DFT-r2SCAN gives monoclinic Be1 Hg2 Te3 [Cc] a D<sub>calc</sub> of 7.21 g/cm3, an energy above the convex hull of competing phases of 23 meV per atom and a cohesive energy of the solid of 2.19 eV atom⁻¹.
DFT-r2SCAN gives alpha-bismuth tantalate a D<sub>calc</sub> of 9.06 g/cm3, an energy above the convex hull of competing phases of -32 meV per atom and a cohesive energy of the solid of 6.03 eV atom⁻¹. In experiments on BiTaO4 (phase not stated), the density is 9.149 g/cm³ (from XRD lattice parameters).
DFT-r2SCAN predicts that SrLu2O4 [Pnma] has a D<sub>calc</sub> of 8.49 g/cm3, an energy above the convex hull of competing phases of -27 meV per atom and a cohesive energy of the solid of 6.71 eV atom⁻¹.
DFT-r2SCAN predicts that orthorhombic Ir1 Mn2 [Cmcm] has a D<sub>calc</sub> of 12.10 g/cm3, an energy above the convex hull of competing phases of -9 meV per atom, a cohesive energy of the solid of 4.94 eV atom⁻¹ and a DOS at E<sub>F</sub> of 0.45 per eV per atom.
r²SCAN+U gives spinel MnRh<sub>2</sub>O<sub>4</sub> a D<sub>calc</sub> of 6.70 g/cm3 and an energy above the convex hull of competing phases of -15 meV per atom.
DFT-r2SCAN gives tetragonal YOF [P4/nmm] a D<sub>calc</sub> of 5.14 g/cm3, an energy above the convex hull of competing phases of 17 meV per atom and a cohesive energy of the solid of 6.81 eV atom⁻¹. In the lab, YOF (phase not stated) shows a density of 5.18 g/cm³.
DFT-r2SCAN predicts that tetragonal potassium tetraperoxoniobate (K<sub>3</sub>Nb(O<sub>2</sub>)<sub>4</sub>) [I-42m] has a D<sub>calc</sub> of 3.12 g/cm3, an energy above the convex hull of competing phases of 96 meV per atom and a cohesive energy of the solid of 4.18 eV atom⁻¹.
r²SCAN+U gives NaMn3(CO3)4 [C2] a D<sub>calc</sub> of 3.32 g/cm3, an energy above the convex hull of competing phases of 18 meV per atom and a DOS at E<sub>F</sub> of 0.22 per eV per atom.
DFT-r2SCAN predicts that trigonal O1 Sc6 Sn2 [P-3m1] has a D<sub>calc</sub> of 4.84 g/cm3, an energy above the convex hull of competing phases of 6 meV per atom, a cohesive energy of the solid of 4.89 eV atom⁻¹ and a DOS at E<sub>F</sub> of 0.56 per eV per atom.
DFT-r2SCAN predicts that rhombohedral Ge2 Mn1 Te4 [R-3m] has a D<sub>calc</sub> of 6.02 g/cm3, an energy above the convex hull of competing phases of 13 meV per atom, a cohesive energy of the solid of 3.07 eV atom⁻¹ and a DOS at E<sub>F</sub> of 0.33 per eV per atom.
DFT-r2SCAN gives tetragonal Pd5 V4 [I4/mmm] a D<sub>calc</sub> of 9.40 g/cm3, an energy above the convex hull of competing phases of 42 meV per atom, a cohesive energy of the solid of 4.59 eV atom⁻¹ and a DOS at E<sub>F</sub> of 0.64 per eV per atom.
DFT-r2SCAN predicts that La4Pt3Ag [Pmm2] has a D<sub>calc</sub> of 9.94 g/cm3, an energy above the convex hull of competing phases of 16 meV per atom, a cohesive energy of the solid of 5.47 eV atom⁻¹ and a DOS at E<sub>F</sub> of 0.80 per eV per atom.
DFT-r2SCAN gives hexagonal Ca1 Cd1 Ge1 [P-62m] a D<sub>calc</sub> of 5.43 g/cm3, an energy above the convex hull of competing phases of -63 meV per atom, a cohesive energy of the solid of 2.93 eV atom⁻¹ and a DOS at E<sub>F</sub> of 0.04 per eV per atom.
r²SCAN+rVV10 predicts that rhombohedral Au12 Hg1 Sn6 [R-3] has a D<sub>calc</sub> of 13.21 g/cm3, an energy above the convex hull of competing phases of 30 meV per atom, a cohesive energy of the solid of 3.60 eV atom⁻¹ and a DOS at E<sub>F</sub> of 0.28 per eV per atom.
r²SCAN+U gives cubic Ba2 Ni1 O6 U1 [Fm-3m] a D<sub>calc</sub> of 7.61 g/cm3 and an energy above the convex hull of competing phases of -11 meV per atom.
DFT-r2SCAN gives orthorhombic Pd4 Te1 [Fdd2] a D<sub>calc</sub> of 11.09 g/cm3, an energy above the convex hull of competing phases of 49 meV per atom, a cohesive energy of the solid of 3.92 eV atom⁻¹ and a DOS at E<sub>F</sub> of 0.65 per eV per atom. When Pd4 Te1 (primitive cubic) is measured, the density is 11.4 g/cm³ (pycnometry).